Computed values

Within DFT-r2SCAN, Al4NP2Sb [No. 38] (+3% shear strain between [010] and [001]) is found to have a mean nearest-neighbour (NN) spacing of 2.175 Å, a d_min(N–first shell) of 1.958 Å and a largest N–ligand distance in the first coordination shell of 2.175 Å.
Within DFT-r2SCAN, TiAu4 [I4/m] (+3% uniaxial strain along [110], other dimensions held) is found to have a mean nearest-neighbour (NN) spacing of 2.821 Å, a d_min(Au–first shell) of 2.815 Å and a largest Au–ligand distance in the first coordination shell of 3.150 Å.
Within DFT-PBEsol, Pd7Ni2Sn2Sb [No. 164] (on the lattice of Cu7Ni2Sn2Sb) is found to have a mean nearest-neighbour (NN) spacing of 2.574 Å and an avg. 1NN shell distance (Pd site) of 2.725 Å.
Within rev-vdW-DF2, Ge2MnSe4 [C2/m] (spins 120° spiral) is found to have a mean nearest-neighbour (NN) spacing of 2.534 Å.
Within DFT-r2SCAN, tetragonal CsO2 [I4/mmm] (+2.4% biaxial strain in the (001) plane, other dimensions held) is found to have a mean nearest-neighbour (NN) spacing of 1.880 Å, a d_min(O–first shell) of 1.342 Å and a largest O–ligand distance in the first coordination shell of 1.342 Å.
Within DFT-r2SCAN, cubic BaTiO3 [Pm-3m] (-2.4% biaxial strain in the (001) plane, other dimensions held) is found to have a mean nearest-neighbour (NN) spacing of 2.122 Å, a d_min(O–first shell) of 1.951 Å and a largest O–ligand distance in the first coordination shell of 1.999 Å.
Within DFT-r2SCAN, TiRhPdGa [No. 216] (on the lattice of MnRhPdGa) is found to have a mean nearest-neighbour (NN) spacing of 2.639 Å and a mean bond length between the Ti site and its 8 nearest neighbours of 2.639 Å.
Ti2NbCo8Al [No. 69] (+2% biaxial strain in the (001) plane, other dimensions held) was studied in DFT-r2SCAN, where its mean nearest-neighbour (NN) spacing equals 2.500 Å, its d_min(Nb–first shell) equals 2.467 Å and its largest Nb–ligand distance in the first coordination shell equals 2.782 Å.